DFT results

Formula & Symmetry & Functional & Result & experimental value \\
\hline
YRh$_{2}$Ga$_{3}$ & P6/mmm & GGA-PBEsol & frequency of the lowest Γ-point optical mode (negative values denote imaginary frequencies) 48.64 cm^-1; basal-plane ρ$_{e}$-ph at 300 K 52.61 μΩ-cm; ρ$_{ph}$(300 K) along c 20.59 μΩ-cm; electron-phonon coupling constant λ 0.774; electron MFP at 300 K 5.220 nm & - \\
CdBr$_{2}$ (cadmium dibromide) & Fm$\bar{3}$m & r2SCAN meta-GGA & calculated bandgap 0.90 eV & CdBr2 (R-3m): band gap = 4.5 eV \\